First-principles data

## tetragonal Li₂AuNiO₄ (I4̄m2, tetragonal)
MACE-MPA-0 (machine-learned potential) results
remark: without LO-TO splitting
top optical phonon: 545 cm-1

## orthorhombic CuSbS₂(100) slab (Pnma, orthorhombic), 12.0 Å thick layer
PBE+D3(BJ) results
ionization energy: 5.02 eV
expt.: CuSbS2 (Pnma): ionisation energy 4.98 eV (surface cleaned in vacuo, no thermal treatment, Sb- and S-rich surface, XPS)

## trigonal TiTaNb₂N₄ (P3m1, trigonal), at a (0001) biaxial strain of +1.5%
PBE results
density of states within about 0.4 eV of the Fermi level: 0.319 states/eV per atom

## tetragonal TiIrO₄ (P4̄2₁m, tetragonal), neutral iridium vacancy defect (v_{Ir}), relative to the pure elements, supercell of 24 atoms
r2SCAN results
defect formation energy: 4.40 eV